{"compound": "amorphous ternary oxide containing indium and zinc in a mole ratio of 2 to 1", "system": "O atom (bonded to 2 In and 2 Zn; 3.16 Å from the defect) at an O vacancy holding one H (charge +1; as H on metal; the missing O was bonded to 3 In and 1 Zn; nearest metals Zn at 2.0 Å, In at 2.1 Å, In at 2.2 Å, In at 2.8 Å and In at 3.5 Å)", "method": "HSE06 on r2SCAN geometries", "remark": "such values missed their lab check; a learned potential made the glass; the sign means little, as η is near 1", "¹⁷O quadrupolar coupling constant C_Q [MHz]": -1.64}